First-principles data

Calculations on the SiI₃* → SiI₂* + I* step on ruthenium/silicon-terminated CsCl-type RuSi(110) with harmonic transition-state theory on r²SCAN+rVV10//rev-vdW-DF2 (remark: the same calculation in rev-vdW-DF2 missed its lab check on barriers) yield a log10 of the forward rate constant in s⁻¹ at 200 °C of 9.4, a log10 of the forward rate constant in s⁻¹ at 300 °C of 10.0, a log10 of the forward rate constant in s⁻¹ at 400 °C of 10.4 and a base-10 logarithm of the per-site reverse rate constant in s⁻¹ at 300 °C and unit coverages of 10.7.

With harmonic transition-state theory on RPBE//rev-vdW-DF2, we obtain for the surface step TiBr₄* + AlCl₂* → AlBrCl₂* + TiBr₃* on the aluminum-terminated (110) face of Al₃Ti (remark: the program warned about an electronic state) a log10 of the forward rate coefficient in s⁻¹ per surface site at 200 °C, for unit coverages of the reactants of 8.6, a log10 of the forward rate coefficient in s⁻¹ per surface site at 300 °C, for unit coverages of the reactants of 9.2, a log10 of the forward rate coefficient in s⁻¹ per surface site at 400 °C, for unit coverages of the reactants of 9.7 and a base-10 logarithm of the per-site reverse rate constant in s⁻¹ at 300 °C and unit coverages of 8.7.